Simulation summary

Within RS-DDH, a Sb atom occupying a Ge lattice site (Sb_Ge) (site 1 of 2) in ZrTiGe2O8 in Cmm2 (1 in 4) is found to have a theoretical maximum bandgap in the neighbourhood of the Fermi energy of 2.538 eV, a theoretical energy gap between occupied and unoccupied states of 0.943 eV, a net spin magnetization integrated over the cell of 1 μB and a largest local magnetic moment (spin contribution) of 0.596 μB.
Within HSE06, a Cd atom occupying a Ga lattice site (Cd_Ga) in Sr3Ga3Si2SbO14 in P321 (16.7% Cd) is found to have a theoretical maximum bandgap in the neighbourhood of the Fermi energy of 3.838 eV, a theoretical energy gap between occupied and unoccupied states of 1.094 eV, a net spin magnetization integrated over the cell of 1 μB and a largest local magnetic moment (spin contribution) of 0.248 μB.